Computed values

Crystal & System & Method & Effective number of nearest neighbors of Ca & Average bond length l$_{av}$ of Ca [Å] & Effective number of nearest neighbors of Hf & Average bond length l$_{av}$ of Hf [Å] & Effective number of nearest neighbors of O & Average bond length l$_{av}$ of O [Å] \\
\hline
Ca-doped monoclinic HfO$_{2}$ (P21/c) with Ca on 3.12% of cation sites and charge-compensating vacancies on 1.56% of O sites & +1% biaxial strain relative to the polar phase's (001) plane, lowest-energy orientation for this phase, one Hf$_{31}$CaO$_{63}$ SQS cell & r²SCAN+rVV10 & 5.9 & 2.276 & 6.7 & 2.130 & 3.4 & 2.133 \\